HfSe2 (P63/mmc) | PBE+D3(BJ) | unit-cell parameter a 3.632 Å | unit-cell parameter c 12.70 Å | ρ 7.705 g/cm³ | mean NN distance 2.685 Å | average layer spacing d_avg 6.348 Å; vs experiment: HfSe2 (P-3m1): density = 7.46 g/cm³
CrCuBr4 (P2/m, #10), atomically thin sheet, thickness of 2 layers | vdW-DF2 | cleavage energy 0.25 J/m²
BiSbTe3 (R3m), sheet, 1 layer | HSEsol | calculated lowest direct bandgap 1.307 eV
Mo2W2S5Se3, I_Se center (site 2 of 3) in a sheet, dopant: I, 16.7% | HSEsol (remark: doubtful) | EA 3.56 eV
Si2GeN4 (Imma, #74) | PBE+D3 | calculated Eg 1.88 eV
Co4TiSc (F-43m, #216), V_Co[0] center, relative to the pure elements, supercell of 24 atoms | DFT-PBEsol (remark: doubtful: it includes the strain energy of another functional's geometry) | E_form 2.22 eV
CoPtFeMn (P4mm, #99), (1 1 0)-oriented surface, 6.0 Å thick film | DFT-PBEsol | average DOS within approximately ±0.2 eV of the Fermi level 0.806 states/eV per atom | spin polarization around the Fermi energy -34.51 % | largest on-site spin moment 3.692 μB
SnGeSb4Te8 (C2/m) | rev-vdW-DF2 | formation energy -0.15 eV per atom
AlGaIn2N4 (Cm, #8), Si_Ga center, dopant: Si, 16.7% | DFT-r2SCAN | calculated largest gap near EF 1.097 eV | calculated electronic gap between occupied and empty levels 0.000 eV
double perovskite strontium aluminum tantalate | revPBE | calculated Eg 3.68 eV
AlGa2SbAs2 (P3m1, #156), (11-20)-oriented surface, 4.1 Å thick film | DFT-PBEsol | mean NN distance 2.437 Å | separation of the film's two opposite outermost atomic planes 2.938 Å | shortest interatomic distance 2.399 Å
ordered Sn0.5Si0.5 (Imm2, #44) | DFT-PBE | formation energy 0.15 eV per atom